First-principles data

- Mg<sub>2</sub>Pb<sub>2</sub>Se<sub>3</sub>Te (space group #1), neutral Se<sub>i</sub> defect, 32-atom cell, μ<sub>i</sub> = μ<sub>i</sub>(pure element): r²SCAN+SOC (remark: doubtful: it includes the strain energy of another functional's geometry) formation energy 0.03 eV
- ScNbGe (space group #139), neutral Ge<sub>Sc</sub> defect, 30-atom cell, μ<sub>i</sub> = μ<sub>i</sub>(pure element): DFT (r2SCAN) formation energy 2.69 eV
- Cu4In3GaO8 (space group P2/m), neutral In interstitial, 32-atom cell, from the pure elements: DFT (r2SCAN) formation energy 3.06 eV
- Pt<sub>3</sub>TeS<sub>2</sub>Se<sub>3</sub> (space group #8), neutral V<sub>S</sub> defect (site 2 of 2), 27-atom cell, μ<sub>i</sub> = μ<sub>i</sub>(pure element): DFT (r2SCAN) (remark: doubtful: it includes the strain energy of another functional's geometry) formation energy 1.58 eV